Formula & Case & Method & Average nearest-neighbour interatomic distance [Å] & Shortest O–X distance (X in the first shell) [Å] & Distance from oxygen to the furthest atom in its first coordination sphere [Å] \\
\hline
scheelite-type CaO4W & strained +6.75% in shear between [110] and [001] & r²SCAN & 1.894 & 1.794 & 1.804 \\